Calculated properties

At the DFT-r2SCAN level, As substituting for Ge (site 3 of 3) in ScMn6Ge6 (space group P6/mmm) (1 in 18) shows a substitution energy of -0.4 eV. At the DFT-HSE06 level, Mo substituting for Nb (12-fold site) in Be2Nb3 (space group P4/mbm) (1 in 18) shows a density of states within about 0.4 eV of the Fermi level of 0.704 states/eV per atom. According to DFT-PBEsol, the (010) surface of TiRu6Al5 (space group Cmmm) (6.3 Å film) has a density of states within about 0.2 eV of the Fermi level of 0.947 states/eV per atom. According to DFT-PBEsol, neutral Br_i in MgCsBr3 (space group P63/mmc) (calculated in a cell of 30 atoms) has a net spin moment of the cell of 1 μB and a largest spin moment on one atom of 0.337 μB. According to DFT-PBEsol, the RuLiO3 (11-20) surface (space group R3c) (7.5 Å thick) has a density of states within about 0.2 eV of the Fermi level of 0.528 states/eV per atom. At the DFT-r2SCAN level, the Ru5Cr (0 1 0) surface (space group Cm) (8.0 Å thick) shows a density of states within about 0.2 eV of the Fermi level of 1.132 states/eV per atom. At the DFT-HSE06 level, P_Te in SnCdCu2Te4 (space group I-42m) (site fraction 1/16) (remark: doubtful: the run may have ended in a false, metastable or unconverged electronic or spin state) shows a theoretical widest gap near the Fermi level of 0.596 eV and a theoretical gap between filled and empty levels of 0.000 eV. At the PET-OMat-S (machine-learned potential) level, the Ga3NbZr4 (1 0 1) surface (space group I4/mcm) (4.7 Å thick) shows a surface energy of 1.6 J/m². At the WC level, the Sn4AgMg5 (1 1 0) surface (space group P4/mmm) (7.0 Å thick) (remark: doubtful) shows a density of states within about 0.2 eV of the Fermi level of 0.495 states/eV per atom. At the DFT-HSE06 level, WTiSi (space group Pnma) (remark: doubtful: it includes the strain energy of another functional's geometry) shows a formation energy of -0.6 eV per atom. At the rev-vdW-DF2 level, the Al4Cu2Ti (11-20) surface (space group R3m) (5.6 Å thick) shows a density of states within about 0.2 eV of the Fermi level of 0.523 states/eV per atom. At the EAM (force field) level, PtPd2Ni4 (space group R3m) (remark: without LO-TO splitting) shows a highest zone-center phonon of 279 cm⁻¹. According to DFT-HSE06, Zn_In (6-fold site) in In2AgNi3 (space group P-6m2) (site fraction 1/12) has a substitution energy of 0.7 eV. At the OFR2 level, Al_B in Nb5BSi3 (space group P63/mcm) (site fraction 1/4) shows a density of states within about 0.4 eV of the Fermi level of 0.462 states/eV per atom. At the DFT (LDA) level, CuZnGa2In2O8 (space group Pm) shows a magnetic moment of 0.1 μB per atom. According to DFT-PBEsol, Si substituting for Ga (2-fold site) in FeGa5 (space group I4/mcm) (1 in 20) (remark: doubtful) has a net spin moment of the cell of 1.045 μB. At the r2SCAN+rVV10 level, the Al2Zn3Cu4 (10-10) surface (space group P-3m1) (10.8 Å thick) shows a theoretical band gap of 0.0 eV. At the r2SCAN+D3(BJ) level, neutral V_S in AsS (space group C2/m) (As-rich environment, 36 atoms per supercell) (remark: doubtful: it relaxed to a cell whose proportions differ from the given one's by over 8%) shows a formation energy of 1.4 eV. According to DFT-r2SCAN, the (10-11) surface of Ti2Pd2Sn (space group R-3m) (11.1 Å film) has a mean distance to the nearest neighbour of 2.628 Å, a distance between the film's outermost nuclei of 10.03 Å and a shortest distance between two atoms of 2.462 Å. According to HISS, inverse perovskite InLa3O has a density of states within about 0.4 eV of the Fermi level of 0.504 states/eV per atom. According to PET-MAD-S 1.6 (machine-learned potential), L12 TaRh3 (space group Pm-3m) has a formation energy of -0.7 eV per atom. At the mBEEF level, the NbZrSb (0 0 1) surface (space group I4/mmm) (7.4 Å thick) (remark: doubtful: it includes the strain energy of another functional's geometry) shows a surface energy of 0.9 J/m². At the DFT-PBEsol level, a neutral He interstitial in LaTiO3 (space group R-3c) (30-atom cell) shows a density of states within about 0.4 eV of the Fermi level of 0.449 states/eV per atom. At the DFT-r2SCAN level, AlB2N3 (space group Pm) shows a lattice constant a of 4.816 Å, a lattice constant b of 2.730 Å and a lattice constant c of 6.693 Å. At the MACE-MPA-0 (machine-learned potential) level, neutral Ta_Sn in Sn2TaS4Se2 (space group C2/m) (27-atom simulation cell, with respect to the elemental phases) (remark: doubtful: it includes the strain energy of another functional's geometry) shows a formation energy of -1.6 eV. According to DFT-PBEsol, CuCo5 (space group Pmn21) has a lattice constant a of 2.471 Å, a lattice constant b of 11.99 Å and a lattice constant c of 4.266 Å. At the DFT-r2SCAN level, the NbTiO4 (1 0 0) surface (space group Pmma) (5.8 Å thick) shows a mean distance to the nearest neighbour of 1.858 Å, a distance between the film's outermost nuclei of 4.796 Å and a shortest distance between two atoms of 1.810 Å. At the DFT-r2SCAN level, SbFeO2F2 (space group C2/c) shows a largest spin moment on one atom of 4.075 μB. At the DFT-PBEsol level, the YLaSeS (11-20) surface (space group R3m) (8.0 Å thick) shows a work function of 2.6 eV. At the PET-OMat-S+D3(BJ) (machine-learned potential) level, C7NH3Se (space group P1) shows a shear modulus (Hill average) of 17.61 GPa, a Young's modulus (Hill average) of 44.70 GPa, a highest zone-centre vibration of the computed cell of 3124 cm⁻¹ and a Poisson's ratio (Hill average) of 0.270. According to mBEEF, the PtRhGe2 (0 1 0) surface (space group Pmn21) (11.1 Å thick) (remark: doubtful: it includes the strain energy of another functional's geometry) has a surface energy of 2.1 J/m². According to r2SCAN+rVV10, Cl_S (next to 1 Ti) in Sn3Ti2S6Se4 (space group P-1) (site fraction 1/12) (remark: doubtful: it includes the strain energy of another functional's geometry) has a substitution energy of -1.2 eV.